Simulation summary

formula, system, method, remark, result
non-crystalline In-Zn oxide of metal composition In:Zn = 1:2, "O atom (bonded to 1 In and 3 Zn at 2.01 to 2.21 Å), non-defective cell, melt-quench realization 7", r²SCAN with semicore states, such values missed their lab check; a learned potential made the glass, quadrupole coupling C_Q of ¹⁷O 3.22 MHz
non-crystalline In-Ga oxide of metal composition In:Ga = 2:1, "O atom (bonded to 3 In at 2.04 to 2.10 Å), non-defective cell, melt-quench realization 8", LAK on r²SCAN geometries, such values missed their lab check; a learned potential made the glass, quadrupole coupling C_Q of ¹⁷O 4.11 MHz
non-crystalline In-Zn oxide of metal composition In:Zn = 1:5, "O atom (bonded to 1 In and 3 Zn at 1.94 to 2.17 Å), non-defective cell, melt-quench realization 5", r²SCAN with semicore states, such values missed their lab check; a learned potential made the glass, quadrupole coupling C_Q of ¹⁷O 1.94 MHz
amorphous Ga-Zn oxide (Ga:Zn = 5:1), "O atom (bonded to 3 Ga at 1.87 to 1.93 Å), defect-free, quenched sample 7", LAK on r²SCAN geometries, such values missed their lab check; a learned potential made the glass, quadrupole coupling C_Q of ¹⁷O 5.33 MHz
amorphous 3:1:1 indium-gallium-zinc oxide, "O atom (bonded to 1 In and 2 Ga; 2.78 Å from the defect) at interstitial H (charge +1; as a hydroxyl; nearest metals In at 2.6 Å, Ga at 2.7 Å, In at 2.7 Å, In at 2.9 Å and In at 3.0 Å)", HSE06 on r²SCAN geometries, such values missed their lab check; a learned potential made the glass, quadrupole coupling C_Q of ¹⁷O 3.04 MHz
non-crystalline In-Ga oxide of metal composition In:Ga = 1:5, "O atom (bonded to 2 Ga; to 1 In and 2 Ga without the defect; 2.03 Å from the defect) at an O vacancy (charge +2; the missing O was bonded to 1 In and 2 Ga; nearest metals Ga at 2.1 Å, Ga at 2.3 Å, In at 2.4 Å, Ga at 3.1 Å and Ga at 3.2 Å)", HSE06 on r²SCAN geometries, such values missed their lab check; a learned potential made the glass; includes a lasting rearrangement of the glass, quadrupole coupling C_Q of ¹⁷O 4.27 MHz
InGaZnO4 in the amorphous phase, "O atom (bonded to 1 In, 1 Ga and 1 Zn; 2.15 Å from the defect) at interstitial H (charge -1; as a hydroxyl; nearest metals Ga at 2.6 Å, Ga at 2.7 Å, In at 2.9 Å, Ga at 3.0 Å and Ga at 3.4 Å)", HSE06 on r²SCAN geometries, "such values missed their lab check; a learned potential made the glass; metals trap two of the electrons, and in HSE06 such forms are almost never as stable as charge +1; includes a lasting rearrangement of the glass; the sign means little, as η is near 1", quadrupole coupling C_Q of ¹⁷O -5.66 MHz
amorphous In-Ga oxide (In:Ga = 3:1), "O atom (bonded to 2 In and 1 Ga; 3.62 Å from the defect) at interstitial H (charge +1; as a hydroxyl; nearest metals In at 2.7 Å, In at 2.7 Å, In at 2.8 Å, Ga at 3.1 Å and In at 3.5 Å)", HSE06 on r²SCAN geometries, such values missed their lab check; a learned potential made the glass, quadrupole coupling C_Q of ¹⁷O 4.83 MHz
non-crystalline In-Ga oxide of metal composition In:Ga = 1:2, "O atom (bonded to 1 In and 2 Ga; 2.96 Å from the defect) at an O vacancy holding two H (charge +2; as one H on metal and a hydroxyl; the missing O was bonded to 2 In and 1 Ga; nearest metals Ga at 1.9 Å, In at 2.3 Å, In at 2.4 Å, In at 3.4 Å and Ga at 3.5 Å)", HSE06 on r²SCAN geometries, such values missed their lab check; a learned potential made the glass; includes a lasting rearrangement of the glass, quadrupole coupling C_Q of ¹⁷O 5.88 MHz
amorphous 1:4:1 indium-gallium-zinc oxide, "O atom (bonded to 1 In, 1 Ga and 1 Zn; 2.77 Å from the defect) at an O vacancy holding one H (charge -1; as H on metal; the missing O was bonded to 2 Ga and 1 Zn; nearest metals Zn at 1.6 Å, Ga at 1.7 Å, Ga at 1.9 Å, Ga at 3.2 Å and Ga at 3.2 Å)", DFT (r2SCAN), "such values missed their lab check; a learned potential made the glass; metals trap two of the electrons, and in HSE06 such forms are almost never as stable as charge +1", quadrupole coupling C_Q of ¹⁷O 5.77 MHz; field-gradient asymmetry η 0.21
non-crystalline In-Ga oxide of metal composition In:Ga = 1:1, "O atom (bonded to 2 In and 1 Ga; 1.44 Å from the defect) at interstitial H (charge +1; as a hydroxyl; nearest metals Ga at 2.4 Å, Ga at 2.7 Å, In at 2.8 Å, In at 2.8 Å and In at 2.8 Å)", LAK on r²SCAN geometries, such values missed their lab check; a learned potential made the glass, quadrupole coupling C_Q of ¹⁷O 2.15 MHz
amorphous Ga-Zn oxide (Ga:Zn = 2:1), "O atom (bonded to 2 Ga and 1 Zn; to 3 Ga and 1 Zn without the defect; 2.64 Å from the defect) at an O vacancy (charge +2; the missing O was bonded to 2 Ga and 2 Zn; nearest metals Ga at 2.2 Å, Zn at 2.4 Å, Ga at 2.4 Å, Zn at 2.7 Å and Zn at 2.8 Å)", HSE06 on r²SCAN geometries, such values missed their lab check; a learned potential made the glass, quadrupole coupling C_Q of ¹⁷O 5.46 MHz